crystal & space group & system & theory & remark & result \\
\hline
Pa$_2$VS$_6$ & P2$_1$/c, No. 14 & - & r2SCAN+rVV10 & - & net magnetic moment μ 0.33 μB/atom \\
CdIn$_2$SiAs$_4$ & I$\bar{4}$2m, No. 121 & C atom occupying an As lattice site (C$_\text{As}$) & a hydrogen-like model (on r2SCAN+rVV10's band mass) & a hydrogen-like estimate & deepest-level depth for C 0.02 eV; C acceptor binding energy measured from the VBM 0.02 eV \\
Rb$_{16}$Li$_8$Al$_8$H$_{47}$Cl & P1, No. 1 & - & r2SCANh & - & formation energy per atom -0.40 eV/atom \\
Co2Al2Si & P-3m1 & (10-10) surface, no spin & r2SCAN & - & surface energy 2.16 J m-2 \\